Calculated properties

Q: What does ωB97M-V//ωB97X-D3(BJ) give for the RhO + OH⁺ product channel in the gas-phase dissociation of RhO(OH)⁺ (remark: not checked against measurements)?
A: The dissociation energy at 0 K is 6.59 eV.

Task: estimate the HSE06 result for a Cu dopant on a Si site in 4H-silicon carbide (minimum-energy configuration at every charge state) (remark: a doubtful electronic state; it may have changed its form; not checked against measurements).
Answer: transition level above the valence band top at +2% biaxial strain in the (001) plane (-1/-2) 1.685 eV

Task: estimate the optB88-vdW//rev-vdW-DF2 result for SiF₃CH₃_ads → SiF₂CH₃_ads + F_ads on silicon-terminated TaSi₂(101̄2) (remark: the same calculation in rev-vdW-DF2 missed its lab check).
Answer: activation barrier from the adsorbed reactant 0.87 eV and energy of the transition state relative to the gas-phase reactant 0.46 eV

Q: What does transition-state theory on r2SCAN-D4//PBE0-D3(BJ) with Lindemann falloff give for the gas-phase reaction SiH3Cl → SiHCl + H2 (remark: the same calculation in ωB97M-V missed its lab check on main-group rates)?
A: The log10 of the rate constant in s⁻¹ (300 °C, in 100 Pa of N2) is -9.8.

Task: estimate the rev-vdW-DF2//r2SCAN+rVV10 result for MoO2Cl2 adsorbed on a full inhibitor layer of pyridine (bound by pyridine → C5H4N* + ½ H2; 4.7 per nm²) on clean Cu(111) (simulation cell cross-section 1.48 nm²) (remark: not checked against measurements; the adsorbed precursor is ionized, so this holds only at about one per cell).
Answer: molecular adsorption energy (negative if bound) -1.04 eV

Task: estimate the CCSD(T)//PBE0-D3(BJ) result for the gas-phase reaction CoH(CO)4 → Co(CO)4 + H (remark: not checked against measurements; a large T1 diagnostic).
Answer: bond dissociation enthalpy at 298 K 275.1 kJ/mol

Q: What does transition-state theory on ωB97M-V//r2SCAN+rVV10 give for dicarbonyl(methylcyclopentadienyl)(nitrosyl)molybdenum adsorbed on a full inhibitor layer of aniline (bound by aniline + OH* → C6H6N* + H2O; 4.5 per nm²) on OH-terminated amorphous Al₂O₃ (7.2 OH nm⁻²) (A = 1.11 nm², P = 10 Pa) (remark: not checked against measurements; one patch of a glass that a learned potential made; the slab has a lower form; with estimated vibrations)?
A: The log10 of the equilibrium fractional coverage by the intact molecule, ignoring reactions (250 °C) is -8.3.

Q: What does r2SCAN-D4//ωB97X-D3(BJ) give for the gas-phase oxygen transfer MoO2(acac)2 + CO → MoO(acac)2 + CO2 (acac: acetylacetonate) (remark: the same calculation in ωB97M-V missed its lab check on activation energies; spin-contaminated)?
A: The activation enthalpy at 298 K (from separated reactants, singlet path) is 83.9 kJ/mol.

Task: estimate the HSE06 on r2SCAN geometries result for a Zn atom (bonded to 3 O; to 4 O without the defect; 2.63 Å from the defect) at an O vacancy holding one H (charge +1; as H on metal; the missing O was bonded to 2 In and 2 Zn; nearest metals Zn at 2.0 Å, In at 2.1 Å, In at 2.4 Å, Zn at 2.6 Å and Zn at 3.1 Å) in amorphous In-Ga-Zn oxide (In:Ga:Zn = 3:1:1) (remark: such values missed their lab check; a learned potential made the glass).
Answer: quadrupole coupling C_Q of ⁶⁷Zn 52.8 MHz

Task: estimate the r2SCAN-D4//PBE0-D3(BJ) result for the gas-phase reaction Al(iBu)3 → AlH(iBu)2 + Me2C=CH2 (remark: the same calculation in ωB97M-V missed its lab check; the saddle lies below the separated products).
Answer: activation enthalpy at 298 K (one step) 86.5 kJ/mol

Task: estimate the rev-vdW-DF2//r2SCAN+rVV10 result for bis(ethylcyclopentadienyl)ruthenium adsorbed on a full inhibitor layer of (dimethylamino)trimethylsilane (bound by SiMe3(NMe2) + H* → SiC3H9* + C2H7N; 3.4 per nm²), less one molecule per cell, on amorphous InGaZnO4 with 6.9 OH per nm² (1.16 nm² cell) (remark: not checked against measurements; one patch of a glass that a learned potential made; the slab has a lower form).
Answer: molecular adsorption energy (negative if bound) -0.68 eV

Task: estimate the r²SCAN result for a pair made of a Si dopant on a Ga site and a native N interstitial in gallium(III) nitride (charge 0, Cs symmetry, local vibrational mode: the 6th highest of 11) (remark: may lie within the host's longitudinal optical band).
Answer: harmonic wavenumber 761 cm-1, harmonic wavenumber (³⁰Si in place of ²⁸Si at the defect's Si) 756 cm-1 and harmonic wavenumber (¹⁵N in place of ¹⁴N at an N 1.79 Å from the defect's Si) 750 cm-1

Q: What does r²SCAN give for an ordered alloy with Mg on 1 of 16 Ge sites in germanium in Fd3̄m, cubic (F4̄3m Ge₁₅Mg cell, zero net charge, (111)[112̄] shear deformation with all other strains free to relax)?
A: The strain energy (at 1.4% shear strain) is 0.4 meV/atom, the strain energy (at 3.5% shear strain) is 2.4 meV/atom, the strain energy (at 7% shear strain) is 9.1 meV/atom, the strain energy (at 10.5% shear strain) is 20.4 meV/atom, the strain energy (at 14% shear strain) is 36.0 meV/atom and the strain energy (at 17.5% shear strain) is 55.4 meV/atom.

Task: estimate the HSE06-D3(BJ)//r2SCAN+rVV10 result for the reaction Ga* + 3 F* + CH4(g) → GaF2(CH3)(g) + HF(g) at the added Ga atom (originally bonded to 6 F) on GaF₃(011̄2) with a single GaF₃ unit added (2.01 nm^2 surface supercell) (remark: r2SCAN+rVV10 missed its lab check on which materials etch).
Answer: overall reaction energy per atom removed 2.94 eV

Q: What does LC-ωPBE-D3(BJ)/SMD//B3LYP-D4 give for the aqueous cleavage of the Ti-N bond of Ti(OH)3-NHTi(OH)3 (a cluster model of the oxidised surface of a nitride of Ti) by H2O2 (keeping its O-O bond) (3 further explicit waters, etchant at 1 mol/L, a path on which the metal first binds the new group) (remark: this method missed its lab check; the metal has fewer neighbors than in many solids, so may react far more easily than its film; the metal may hold too few waters; ωB97M-V's barriers on metals are below measured ones; forms with a further bridge, which can be much lower, were left out)?
A: The Gibbs energy barrier at 25 °C (largest rise from the reactants or any minimum reached first) is 50.0 kJ/mol and the log10 of the Eyring rate per bond in s⁻¹ (25 °C, 1 mol/L of etchant) is 4.0.

Q: What does harmonic transition-state theory on optB88-vdW//rev-vdW-DF2 give for IrO₃(ads) → IrO₂(ads) + O(ads) on the Ir(111) surface (remark: the same calculation in rev-vdW-DF2 missed its lab check on barriers)?
A: The log10 of the forward rate constant in s⁻¹ (200 °C) is 9.4, the log10 of the forward rate constant in s⁻¹ (300 °C) is 9.9, the log10 of the forward rate constant in s⁻¹ (400 °C) is 10.3 and the log10 of the backward rate constant in s⁻¹ (300 °C, per site at unit coverages) is 2.7.